First-principles data

When a Si vacancy with added 3 H near the interface of SiO2 on Si(001) (model 3) (z = 3.4 Å into Si, with z = 0 at interface 1) is calculated with HISS (remark: one site in one model; the same calculation in HSE06 missed its lab check), the +1/0 trap level above the silicon valence band edge is 0.16 eV and the 0/-1 trap level above the silicon valence band edge is 1.20 eV.